Q: What does DFT-r2SCAN give for a near-interface O vacancy with added NH, for a-Al₂O₃ on a-SiO₂ (0.6 Å into the amorphous Al2O3 from interface 1) (remark: one site in one model; the glass itself may hold the carrier; the same calculation in HSE06 missed its lab check)?
A: The +1/0 CTL referenced to the VBM of amorphous Al₂O₃ is 0.45 eV.

Q: What does DFT-HSE06 give for interstitial H near the Al₂O₃–InAs(001) interface (In-terminated InAs) (2.0 Å into the InAs from interface 2, the lower cation-terminated (001) face of InAs against Al2O3, bonded to 1 As at charge +1, bonded to 1 In at charge -1) (remark: one site in one model; one charge is only metastable; includes a wider rearrangement of the stack; not converged with the cell's size; this method missed its lab check)?
A: The +1/-1 CTL referenced to the VBM of amorphous Al₂O₃ is 2.83 eV and the (+1/-1) charge transition level below the CBM of amorphous Al₂O₃ is 2.61 eV.